When Sn4TiS4Se6 in P3m1 is calculated with optB86b-vdW, the computed smallest direct gap is 0.363 eV.